Computed values

crystal, symmetry, system, theory, calculated Eg (direct) [eV]
O4 Si1 Sn1(010) surface, Cmmm, 12.9 Å slab, DFT-PBE, 1.607